compound & space group & system & functional & remark & result \\
\hline
Bi3LaS6 & P2_1/m & holes & HSE06 + SOC & - & Seebeck coefficient at 900 K (doping 1e+18 per cm³) 706 μV/K; Seebeck coefficient at 900 K (doping 1e+19 per cm³) 517 μV/K; Seebeck coefficient at 900 K (doping 1e+20 per cm³) 319 μV/K; Seebeck coefficient at 900 K (doping 1e+21 per cm³) 124 μV/K \\
orthorhombic CaTiO3 & Pnma & electrons & r2SCAN + SOC & - & Seebeck coefficient at 900 K (doping 1e+18 per cm³) -784 μV/K; Seebeck coefficient at 900 K (doping 1e+19 per cm³) -586 μV/K; Seebeck coefficient at 900 K (doping 1e+20 per cm³) -388 μV/K; Seebeck coefficient at 900 K (doping 1e+21 per cm³) -195 μV/K \\
Ba3O12SrTi4 & I4mm & CB electrons & r2SCAN + SOC & - & Seebeck coefficient at 900 K (doping 1e+18 per cm³) -676 μV/K; Seebeck coefficient at 900 K (doping 1e+19 per cm³) -478 μV/K; Seebeck coefficient at 900 K (doping 1e+20 per cm³) -282 μV/K; Seebeck coefficient at 900 K (doping 1e+21 per cm³) -111 μV/K \\
AgHg2InTe4 & I-42m & CB electrons & r2SCAN + SOC & The undoped crystal's own electrons and holes change the coefficient by 10 μV/K or more up to 10¹⁸ per cm³ at 300 K, up to 10¹⁸ at 600 K and up to 10¹⁹ at 900 K, and the second set's often at heavier doping and lower temperature too. Those values hang on the gap, and on giving electrons and holes the same relaxation time. r2SCAN usually makes a gap too narrow. HSE06 gives these bands a gap of 0.25 eV & Seebeck coefficient at 900 K (doping 1e+18 per cm³) -64 μV/K; Seebeck coefficient at 900 K (doping 1e+19 per cm³) -94 μV/K \\